Computed values

Q: What does DFT-PBEsol give for the band of the O-H stretch of OH bonded to Si (one mode per cell) at the reacting site after the step O-H* + O-MoCl4* → (O)2MoCl3* + HCl (earlier: MoCl5 binds at O-H and loses Cl as HCl) on amorphous SiO2 with 4.1 OH per nm² (1.5 nm² cell) (remark: such values missed their lab check in r2SCAN+rVV10; one small patch, and a learned potential made the glass; the product may have lower forms)?
A: The band position (harmonic approximation) is 3742 cm⁻¹.

Task: estimate the HSE06 at r2SCAN's lattice result for Zn on Si's site next to interstitial F in diamond cubic Si (space group Fd-3m) (charge 0, Cs symmetry, local vibrational mode: the only one, mainly a stretch of Si-F).
Answer: harmonic vibrational frequency (64-site supercell, single k-point) 760 cm⁻¹

Q: What does PBEsol at r2SCAN's lattice give for the Mg_Al-C_Al complex in sapphire (aluminum(III) oxide) (charge 0, C1 symmetry, local vibrational mode: the 3rd highest of 3, mostly of atoms other than the defect's C) (remark: its lab check passed, but had no case like this)?
A: The harmonic wavenumber ν̃ is 1037 cm⁻¹.

Q: What does DFT-PBEsol give for the band of the scissor of NH2 bonded to Si (6 modes per cell) on NH₂/NH-terminated β-Si₃N₄(101̄0) (4.5 NH₂ nm⁻², 4.5 NH nm⁻²) (cell area 1.3 nm²) (remark: such values missed their lab check in r2SCAN+rVV10)?
A: The intensity-weighted mean harmonic frequency is 1515 cm⁻¹.

Task: estimate the HSE06 at r2SCAN's lattice result for the Hᵢ-V_O complex in polar orthorhombic hafnium(IV) oxide (space group Pca2₁, orthorhombic) (charge +1, at a 3-fold site of O, C1 symmetry, local vibrational mode: the highest of 3) (remark: the H fills the vacancy).
Answer: harmonic wavenumber ν̃ 1308 cm⁻¹

Task: estimate the DFT-r2SCAN result for the B_Si-Al_Si complex in 4H-carborundum (4H polytype, charge -1, Cs symmetry, local vibrational mode: the 3rd highest of 3, mostly of atoms other than the defect's B, in a phonon gap) (remark: its lab check passed, but had no case like this).
Answer: harmonic wavenumber ν̃ 702 cm⁻¹ and wavenumber ν̃ in the harmonic approximation (C-13 rather than C-12 at a site 1.60 Å away from the defect's B) 688 cm⁻¹